First-principles data

compound & theory & binding energy (BE) [eV] & memory window [V] & common logarithm of the retention lifetime in seconds & log10 of the erase time in seconds \\
\hline
threefold-coordinated oxygen vacancy adjacent to Sc in 4 nm HfO$_{2}$ on 3 nm SiO$_{2}$ & VASP (PBEsol, Makov-Payne) & 0.920 & 4.01 & 4.10 & -2.64 \\